First-principles data

Q: What does rVV10 give for SnHg7 (Fm-3m)?
A: The theoretical band gap is 0.00 eV.

Q: What does PET-OMat-S (machine-learned potential) give for NiYB2 (Amm2)?
A: The volume is 13.6 Å³ per atom.

Task: estimate the GGA-PBEsol result for Li5H4F (C2/m).
Answer: volume 8.0 Å³ per atom

Q: What does r²SCAN give for lanthanum diselenide (LaSe2) (Immm) (+1.5% (010) biaxial strain)?
A: The longest distance from La to its first shell of neighbours is 3.294 Å and the strain normal to the (010) plane is -0.996 %.

Task: estimate the r²SCAN result for TaWMo2N4 (P-3m1) (at 12 GPa).
Answer: resistivity at 300 K 14.2 μΩ cm

Task: estimate the GGA-PBEsol result for BiIn2Ca (C2/m).
Answer: volume 27.0 Å³ per atom

Task: estimate the r²SCAN result for V3Pd2 (I4/mmm) (remark: without LO-TO splitting).
Answer: top optical phonon 328 cm⁻¹

Q: What does GGA-PBEsol give for Cs3KS2 (P-4m2)?
A: The volume is 40.8 Å³ per atom.